BiInS3 (100) (space group P2_1/m, monoclinic) / r2SCAN+rVV10 / ionization energy: 6.27 eV
LaMnN2 (space group Pmmn, orthorhombic) / r2SCAN / highest vibration at Γ, without the longitudinal shift: 627 cm⁻¹ / share of the strongest infrared line in the strength of all: 31 % / strength of the strongest infrared line: 2289 km/mol per formula unit / strength per volume of all the infrared lines: 139.08 km/mol per Å³ / frequency of the strongest infrared line: 516 cm⁻¹
Ca5Ga2As6 (space group Pbam, orthorhombic) / r2SCAN / density: 4.22 g/cm³ / energy above competing phases: -16 meV/atom / cohesive energy: 3.69 eV/atom; vs expt.: density = 4.218 g/cm³ (orthorhombic, X-ray density)
Y2ZrO5 (space group Pnma) / r2SCAN / formation energy: -3.82 eV/atom